{"formula": "rearranged amorphous SiO₂ with OH, then modified by adding 0.7 HF per nm²", "case": "recoil ejection of SiF(OH) from the surface, kick along the outward normal to the group SiF(OH) as a whole, which has 2 Si-O bonds to the surface and whose Si lies 2.58 Å below the highest atom, 1.45 nm² cell at 0 K, one trajectory after a recoil of 15.68 eV, the departing fragment being the kicked atoms with any ligands that hung on them, less any that have broken away", "xc": "r2SCAN molecular dynamics", "remark": "a learned potential made the glass", "departing fragment's kinetic energy normal to the surface at 154.25 fs [eV]": 0.49, "departing fragment's kinetic energy normal to the surface at 191.75 fs [eV]": 0.66}
{"formula": "aminated m-HfO₂(001) with 3.8 bridging NH₂/nm² and 3.8 bridging OH/nm²", "case": "Cl atom (bonded to Hf, and to Hf of the surface; accepting an H bond from N; one of 2 alike) of intact adsorbed HfCl4, coverage 0.95 per nm²", "xc": "r2SCAN on r2SCAN+rVV10 geometries", "remark": "the surface is metastable, as it has a lower form", "Bader charge on Cl in the ground state [e]": -0.67, "net Bader charge of the core-ionized chlorine atom, core-hole charge included [e]": 0.03, "Bader electrons gained by the adsorbate upon core-hole creation (overestimates the charge transfer)": 0.16, "highest minus lowest initial-state Cl 2p3/2 core-level shift (CLS) among like atoms [eV]": 0.07}
{"formula": "fluorinated rutile SnO2(110), with 9.3 F per nm²", "case": "ligand transfer F* + AlCl(CH3)2 → Cl* + AlF(CH3)2, which hands Cl to a top Sn atom (originally bonded to 5 O and 1 F), 1.29 nm² cell", "xc": "RPBE//r2SCAN+rVV10", "remark": "not checked against measurements; its electronic state is in doubt; sensitive to the slab's thickness", "adsorption energy of the unreacted molecule (negative = exothermic) [eV]": -1.07}
{"formula": "4H-SiC", "case": "complex of carbon-site fluorine and silicon-site vanadium, 4H polytype, charge +3, spin 1/2, on the quasi-cubic site of C and the quasi-cubic site of Si, about C1 symmetry, nucleus: Si with 4 C at 1.86 to 1.90 Å, 3.23 Å from the atom with the most spin", "xc": "HSE06 hybrid DFT", "remark": "the isotropic part lacks core polarization", "isotropic HFCC of ²⁹Si [MHz]": -10.2, "anisotropic HF interaction constant b for ²⁹Si (defined by A∥ = a + 2b) [MHz]": -0.71}
{"formula": "theta-Al2O3", "sg": "C2/m", "case": "Hf migration by the interstitial mechanism, path: the lowest for long-range travel along one line, charge +2", "xc": "r2SCAN meta-GGA", "remark": "depends on the cell's size; a rival form or path lies close; not checked against measurements", "minimum eigenvalue of ΔPij = Pij(saddle) − ⟨Pij(ground state)⟩, averaged over orientations, P being the elastic dipole tensor (positive for expansion) [eV]": -23.8, "middle principal value of the elastic dipole difference between the transition state and the orientational average of the ground state, positive for expansion [eV]": -14.3, "largest principal value of the saddle-point elastic dipole tensor relative to the orientationally averaged ground-state dipole tensor (positive for lattice expansion) [eV]": 7.4}
{"formula": "orthorhombic HfSi₂", "sg": "Cmcm", "case": "freestanding 3.89 nm thick membrane with (010) surface orientation, made, 26 atomic layers, both faces Si-terminated and cut 2.10 Å above the next Hf layer, 300 K, current along [001]", "xc": "RPBE on rescaled r2SCAN geometries", "remark": "not checked against measurements", "ballistic conductance per unit width G/W [G₀/nm]": 20.5, "ballistic conductance normalised to cross-sectional area [×10¹⁵ S/m²]": 0.404, "ballistic conductance per unit area relative to bulk": 0.942, "conductivity relative to bulk at the same constant relaxation time": 0.854}
{"formula": "reaction Ru(tmm)(CO)3(g) + 26/9 O3(g) → Ru(s) + 4 CO2(g) + 3 CO(g) + 7/3 H2(g) + 2/3 H2O(g)", "case": "tmm: trimethylenemethane", "xc": "rev-vdW-DF2", "remark": "this method missed its lab check, putting depositions too far uphill", "electronic contribution to the reaction energy [eV]": -18.90, "reaction free energy ΔG(T = 200 °C, pi = 1 bar for each gas) [eV]": -23.22, "reaction free energy ΔG(T = 300 °C, pi = 1 bar for each gas) [eV]": -24.03, "reaction free energy ΔG(T = 400 °C, pi = 1 bar for each gas) [eV]": -24.84}
{"formula": "diamond cubic Si", "sg": "Fd3̄m", "case": "complex of substitutional indium and substitutional antimony, in its lowest form at each charge", "xc": "HSE06 hybrid DFT", "P_min (q = 0), lowest principal value of the elastic dipole tensor Pij (P > 0 for expansion) [eV]": 12.8, "second-largest principal component of the elastic dipole tensor for charge state 0 (positive if the defect expands the lattice) [eV]": 14.3, "highest principal component of the elastic dipole tensor, P_max (charge state 0, positive for expansion of the host) [eV]": 14.3}
{"formula": "β-Si₃N₄(0001) (NH₂: 6.0/nm², NH: 6.0/nm²)", "case": "reaction N-SiBr3* + NH3 → N-SiBr2(NH2)* + HBr (co-reactant's ligand exchange; following N-H* + SiBr4 → N-SiBr3* + HBr; the grafted Si is bonded to one NH of the surface), 1.50 nm² cell", "xc": "transition-state theory on HSE06-D3(BJ)//r2SCAN+rVV10 with a ωB97M-V cluster correction", "remark": "r2SCAN+rVV10 missed its lab check on barriers; the products lie above the transition state", "log10(r/s⁻¹) per free site from the gas at 1 Torr and 100 °C": -0.9, "log10(r/s⁻¹) per free site from the gas at 1 Torr and 200 °C": -0.2, "log10(r/s⁻¹) per free site from the gas at 1 Torr and 300 °C": 0.3, "log10(r/s⁻¹) per free site from the gas at 1 Torr and 400 °C": 0.6, "log10 of the first-order rate constant in s⁻¹ for barrier crossing from the adsorbed state at 100 °C": 7.5, "log10 of the first-order rate constant in s⁻¹ for barrier crossing from the adsorbed state at 200 °C": 8.9}
{"formula": "hydroxylated monoclinic ZrO₂(1̄11) surface (4.5 bridging OH/nm²)", "case": "C atom (bonded to 2 H, C and Si) of intact adsorbed (3-aminopropyl)triethoxysilane, coverage 0.75 per nm²", "xc": "r2SCAN+rVV10", "remark": "a bond of the surface opens", "bond length d(C-H) [Å]": 1.10, "C-C bond distance [Å]": 1.53, "bond length d(C-Si) [Å]": 1.86, "vertical offset Δz from the highest non-H atom of the pre-adsorption surface [Å]": 4.2}